First-principles data

Calculations on interstitial W in diamond cubic Si [Fd-3m] (charge +1, spin 1/2, about C3v symmetry, nucleus: Si with 4 Si at 2.34 to 2.35 Å, 4.84 Å from the atom with the most spin) with r2SCAN on HSE06 geometries (remark: sensitive to the k-mesh; rough, as it's sensitive to the k-mesh; the isotropic part lacks core polarization) yield an A_iso(²⁹Si) of -42.1 MHz and a ²⁹Si anisotropic hyperfine parameter b (with A∥ = a + 2b) of -7.74 MHz.

Calculations on the Y(Si) defect in beta-silicon nitride (charge 0, spin 1/2, about Cs symmetry, nucleus: Si with 4 N at 1.70 to 1.73 Å, 1.73 Å from the atom with the most spin) with HSE06 hybrid DFT (remark: the isotropic part lacks core polarization) yield an A_iso(²⁹Si) of 23.9 MHz and a ²⁹Si anisotropic hyperfine parameter b (with A∥ = a + 2b) of 0.40 MHz.

Calculations on interstitial O next to interstitial O in α-quartz SiO2 [P3221] (charge -1, spin 1/2, about C1 symmetry, nucleus: Si with 5 O at 1.63 to 1.97 Å, 2.72 Å from the atom with the most spin) with r2SCAN on HSE06 geometries (remark: the isotropic part lacks core polarization) yield an A_iso(²⁹Si) of 7.43 MHz and a ²⁹Si anisotropic hyperfine parameter b (with A∥ = a + 2b) of -0.74 MHz.

Calculations on N on C's site next to a vacancy of C in 3C-SiC [F-43m] (3C polytype, charge 0, spin 1/2, about Cs symmetry, nucleus: Si with 4 C at 1.88 to 1.89 Å, 3.06 Å from the atom with the most spin, mean of 2 alike) with HSE06 hybrid DFT (remark: the isotropic part lacks core polarization) yield an A_iso(²⁹Si) of -16.8 MHz and a ²⁹Si anisotropic hyperfine parameter b (with A∥ = a + 2b) of -2.35 MHz.